Simulation summary

At the PET-OMat-S (machine-learned potential) level, Tl_Ga in Al8Ga2V in P-1, no. 2 (1/6 substitution) shows a substitution energy of 1.2 eV. According to DFT-LDA, Al_Ga (site 4 of 4) in Ga4HgSb4Se in R3m, no. 160 (1/16 substitution) (remark: doubtful: it includes the strain energy of another functional's geometry) has a substitution energy of -0.1 eV. At the r2SCAN+rVV10 level, Cu_Co in Heusler AlCo2Ti (1/16 substitution) shows a substitution energy of 0.7 eV. At the HSE level, Bi substituting for Pb (site 3 of 3) in Pb3TiSn2O9 in P3m1 (1 in 6) (remark: doubtful: it includes the strain energy of another functional's geometry) shows a substitution energy of 2.1 eV. At the vdW-DF3-opt2 level, Bi_Pt (site 3 of 3) in tetragonal AlPt3 in P4/mbm, no. 127 (1/24 substitution) (remark: doubtful: it includes the strain energy of another functional's geometry) shows a substitution energy of 1.5 eV. According to MACE-MPA-0 (machine-learned potential), Pd substituting for Nb in NbS in P3m1 (1 in 18) has a substitution energy of 1.6 eV. At the GGA-PBEsol level, Bi_Sb in silver antimonate in C2/m, no. 12 (1/6 substitution) shows a substitution energy of 2.1 eV. At the HSE06+D3(BJ) level, I_Cl (site 2 of 2) in SnCu2Cl6 in R3, no. 146 (1/24 substitution) shows a substitution energy of 0.6 eV. According to r²SCAN, H_O in strontium indate in Fd-3m, no. 227 (1/16 substitution) has a substitution energy of 4.9 eV. According to r²SCAN, S_O (6-fold site) in Cd2CaCs2O4 in C2/m, no. 12 (1/12 substitution) has a substitution energy of 1.1 eV. At the GGA-PBEsol level, Pb_Bi in BiCuBaTe3 in P-1, no. 2 (1/6 substitution) (remark: doubtful) shows a substitution energy of -0.2 eV. According to GGA-PBEsol, Au_Cu (site 2 of 3) in Zn4Cu3Ti in P4/mmm, no. 123 (1/12 substitution) has a substitution energy of -0.4 eV. At the SevenNet-0+D3(BJ) (machine-learned potential) level, As_Ge (site 1 of 6) in Ge11Si in C2, no. 5 (1/44 substitution) shows a substitution energy of 0.2 eV. According to GGA-PBEsol, Mg_Sc (site 2 of 3) in AlSc3Y2N6 in C2, no. 5 (1/12 substitution) has a substitution energy of 3.2 eV. According to r2SCAN+SOC, B substituting for S (4-fold site) in Mo3S4 in R-3 (1 in 16) has a substitution energy of 3.3 eV. According to N12, Mo_Zr (site 2 of 2) in Zr3Hf4N8 in C2/m, no. 12 (1/6 substitution) (remark: doubtful: it includes the strain energy of another functional's geometry) has a substitution energy of 3.2 eV. According to r²SCAN, Se_O in MgHOF in Pnma, no. 62 (1/8 substitution) has a substitution energy of 5.3 eV. At the r2SCAN+SOC level, La_Ca (14-fold site) in Pd2Ca3 in R-3, no. 148 (1/18 substitution) (remark: doubtful: it includes the strain energy of another functional's geometry) shows a substitution energy of -0.2 eV. At the GGA-PBEsol level, Na substituting for Pb (site 1 of 4) in Pb4Sn2Se5Te in P3m1 (1 in 12) (remark: doubtful) shows a substitution energy of -0.6 eV. At the GGA-PBEsol level, Co_Pd (14-fold site) in Pd5YMgP2 in P4/mmm, no. 123 (1/20 substitution) shows a substitution energy of 1.7 eV. According to DFT-LDA, Li substituting for Pd (site 3 of 5) in Pd12Au3Bi in P4/mmm (1 in 24) (remark: doubtful: it includes the strain energy of another functional's geometry) has a substitution energy of -1.1 eV. At the GGA-PBEsol level, I substituting for Te (next to 1 Cd, 1 Hg and 2 Mg) in Mg2CdHgTe4 in Amm2 (1 in 16) shows a substitution energy of 0.3 eV. At the HSE level, Ge_As (next to 3 Ir and 6 Zr) in IrZrAs in P31m, no. 157 (1/9 substitution) shows a substitution energy of 0.1 eV. At the r2SCAN-L level, Ag_Nb in L12 Ru3Nb (1/8 substitution) (remark: doubtful: it includes the strain energy of another functional's geometry) shows a substitution energy of 3.1 eV.